When K2Sn2PSb (space group P3m1) is calculated with HSE06 hybrid DFT, the E_f is -0.4 eV per atom. We ran r²SCAN+D4 on CuAg2C3N3Se2S (space group #8) and found that its orientationally averaged electronic relative permittivity ε_r,∞ is 3.815 and its long-wavelength index of refraction (isotropic average) is 1.953. We ran HSE06 hybrid DFT on Hf2SnSb3 (space group P-4m2) (+1.5% biaxial strain in the (100) plane) and found that its calculated bandgap is 0.0 eV. We ran HSE06 hybrid DFT on MgZn2Se3 (space group P-3m1) and found that its calculated minimum direct band gap is 1.356 eV.